First-principles data

1. LaIr6Sn4 (P-6m2), neutral Ar interstitial, 33-atom cell, from the pure elements: PET-OMAD-S (machine-learned potential) E_form 6.05 eV
2. Pd₅Au₇ (C2/m): EAM (force field) (remark: without LO-TO splitting) highest Γ-point phonon frequency 161 cm-1
3. PdAuAgCu (P4mm): v2-sregTM density of electronic states g(E) within roughly 0.2 eV on either side of the Fermi level 0.304 states/eV per atom, mean Fermi speed 8.729 10⁵ m/s
4. La₃CoGa₃Sn₂(101̄0) slab (P6̄2m), film thickness 6.4 Å: GAM work function φ 3.25 eV
5. Co₅GeSi₄ (P4/m): BEEF-vdW density of electronic states g(E) within roughly 0.2 eV on either side of the Fermi level 0.663 states/eV per atom
6. IrRuPt8Ni2Si8 (Pm): HSE06 (remark: doubtful: it includes the strain energy of another functional's geometry) formation energy per atom -0.69 eV per atom
7. Co₄PtNi (P6/mmm): PBEsol total magnetic moment per atom 1.33 μ_B/atom
8. NaBa₃Ru₂O₉ (P3̄m1), neutral native sodium interstitial (Naᵢ), 30 atoms/cell: PBEsol+DMFT largest long-lived d-shell local moment in the paramagnetic state 1.892 Bohr magnetons, max. instantaneous d moment 2.371 Bohr magnetons
9. U₂W (I4/mmm): HSE06 calculated VBM–CBM gap 0.00 eV
10. Fe₂Al₃Si (Fd3̄m): SCAN density of electronic states g(E) within roughly 0.4 eV on either side of the Fermi level 0.532 states/eV per atom
11. NiC₂N₂SeS (Cm): HSEsol (remark: doubtful: it includes the strain energy of another functional's geometry) energy of mixing ΔE_mix (reference states: NiC₂N₂S₂ and NiC₂N₂Se₂, both in space group C2/m) 3.003 meV atom⁻¹
12. Co₁₀NiPtAl₄ (Imm2): PBEsol density of electronic states g(E) within roughly 0.4 eV on either side of the Fermi level 1.215 states/eV per atom, spin polarization around the Fermi energy -62.65 %, maximum spin magnetic moment on a single atom 1.329 Bohr magnetons, energy of mixing ΔE_mix (reference states: Co₅NiAl₂ and Co₅PtAl₂, both in space group Amm2) 1.876 meV atom⁻¹
13. RhPtPd₂Ga₂, slab model of the (110) surface, slab thickness of about 7 Å, indexed in the ordered cell, Ga atoms nearest the surface replaced with Sn: HSE06 work function φ 4.61 eV
14. RuInO₄ (P2/c): PBEsol (remark: not the ground state) density of electronic states g(E) within roughly 0.4 eV on either side of the Fermi level 0.585 states/eV per atom, spin polarization around the Fermi energy 7.86 %, maximum spin magnetic moment on a single atom 0.955 Bohr magnetons
15. Sn₂Ge₁₃Si (P3m1): B1WC (remark: doubtful) calculated HOMO-LUMO energy gap ΔE_HL 0.121 eV
16. NaCl-type MgSe, substitutional hafnium on the magnesium site (HfMg), 1 out of 16: r2SCAN (remark: doubtful: the moment doesn't fit the electron count, so bands are partly filled on this k-mesh) net spin magnetic moment per cell 1.773 Bohr magnetons, maximum spin magnetic moment on a single atom 0.947 Bohr magnetons
17. K2MoO3S (P-1), F substituting for S, 1 in 4: HSE06 cell length a 6.157 Å, length of lattice vector b 7.198 Å, c lattice constant 7.777 Å, mean distance between the dopant and the closest atom 2.036 Å, atomic volume change ΔΩ/Ω_0 -1.319 %
18. Ca3AgIn2 (P4/mmm), (110) surface, 13.1 Å film: vdW-DF-cx (remark: doubtful) density of electronic states g(E) within roughly 0.2 eV on either side of the Fermi level 0.583 states/eV per atom
19. CaIrO₃, slab model of the (001) surface, ca. 10 Å thick, outermost oxygen exchanged for sulfur: HISS total magnetic moment per atom 0.10 μ_B/atom
20. Ti₅Ge(010) slab (Cmmm), film thickness 12.7 Å: LDA+SOC work function φ 4.77 eV
21. Ti₂Ru₃Ga(101̄0) slab (P3̄m1), film thickness 7.4 Å: PBEsol surface energy per unit area 2.84 J/m^2
22. MgC₂ (P4₂/mnm), substitutional copper on the magnesium site (CuMg), 1 out of 16: BLYP (remark: doubtful: it includes the strain energy of another functional's geometry) ΔE_sub 3.46 eV
23. HfZr₃STe₇ (P3m1), neutral zirconium vacancy (VZr) (site 2 of 3), vs. pure elements, 48 atoms/cell: PET-OMAD-S (machine-learned potential) (remark: doubtful: it includes the strain energy of another functional's geometry) E_form 5.11 eV
24. YPt2Al3 (P-3m1): PBEsol (remark: doubtful) density of electronic states g(E) within roughly 0.4 eV on either side of the Fermi level 0.381 states/eV per atom
25. Mg₂HgZnS₄(100) slab (I4̄2m), film thickness 8.5 Å: r²SCAN+D3(BJ)-ATM+SOC (remark: doubtful: it includes the strain energy of another functional's geometry) surface energy per unit area 1.18 J/m^2
26. RhAl₂ (P6̄2m), substitutional palladium on the rhodium site (PdRh) (site 1 of 2), dopant: Pd, 5.56%: optB88-vdW density of electronic states g(E) within roughly 0.4 eV on either side of the Fermi level 0.293 states/eV per atom
27. Pt₅S₂Se₃Te₅ (P3m1), substitutional phosphorus on the tellurium site (PTe) (site 4 of 5), 1 out of 15: r²SCAN+D3(BJ) cell length a 3.855 Å, c lattice constant 25.23 Å, average distance from the dopant site to its 3 nearest neighbors 2.392 Å, atomic volume change ΔΩ/Ω_0 -0.991 %
28. K2PuCl6 (C2/m), (001) surface, 12.0 Å film: LDA+U maximum spin magnetic moment on a single atom 3.983 Bohr magnetons
29. Hf₆PtIn₂ (P6̄2m): vdW-DF3-opt1 density of electronic states g(E) within roughly 0.4 eV on either side of the Fermi level 0.974 states/eV per atom
30. MgSeO₄ (I4̄): GW (G0W0@r²SCAN) calculated largest spacing between adjacent energy levels near the Fermi level 8.200 eV, calculated HOMO-LUMO energy gap ΔE_HL 8.200 eV
31. SrMg₄O₅ (C2/m): revTPSS (remark: doubtful: it includes the strain energy of another functional's geometry) formation energy per atom -2.64 eV per atom
32. PdNi (P3m1): PBEsol cell length a 2.643 Å, c lattice constant 8.407 Å, ρ_calc 10.78 g/cc, nearest-neighbor distance averaged over all atoms 2.500 Å, shortest interatomic distance 2.403 Å